DFT-PBEsol predicts that Zn5SeTe4 in I-4m2 has a lowest optical phonon frequency at Γ (imaginary shown as negative) of 42.52 1/cm.
DFT (r2SCAN) predicts that rhombohedral nickel gallium oxide NiGaO3 in No. 148 has a lowest optical phonon frequency at Γ (imaginary shown as negative) of 173.5 1/cm.
DFT-PBEsol predicts that KLi2F3 in I4/mmm has a lowest optical phonon frequency at Γ (imaginary shown as negative) of 87.50 1/cm.
DFT-PBEsol gives orthorhombic barium strontium sulfide Ba2SrS3 in No. 71 a lowest optical phonon frequency at Γ (imaginary shown as negative) of 78.32 1/cm.
DFT-PBEsol predicts that InGa2PSb2 in Cm has a lowest optical phonon frequency at Γ (imaginary shown as negative) of 41.97 1/cm.
DFT-PBEsol predicts that Hf3ZrN3 in R3m has a lowest optical phonon frequency at Γ (imaginary shown as negative) of 43.94 1/cm.
PET-OMAD-S (machine-learned potential) gives orthorhombic BaIn2Ga intermetallic in No. 38 a lowest optical phonon frequency at Γ (imaginary shown as negative) of 48.00 1/cm.
DFT-PBEsol gives tetragonal Hf4ZrRh intermetallic in No. 123 a lowest optical phonon frequency at Γ (imaginary shown as negative) of 53.35 1/cm.
DFT (r2SCAN) predicts that tetragonal MnCo5Ga2 intermetallic in No. 139 has a lowest optical phonon frequency at Γ (imaginary shown as negative) of 162.5 1/cm.
DFT-PBEsol gives orthorhombic Ti5Co6Cu intermetallic in No. 71 a lowest optical phonon frequency at Γ (imaginary shown as negative) of 121.1 1/cm.
rVV10 gives monoclinic CdSn2O2Br2 in No. 12 a lowest optical phonon frequency at Γ (imaginary shown as negative) of 52.86 1/cm.
DFT-PBEsol gives rhombohedral AgAl7 intermetallic in No. 166 a lowest optical phonon frequency at Γ (imaginary shown as negative) of 48.95 1/cm.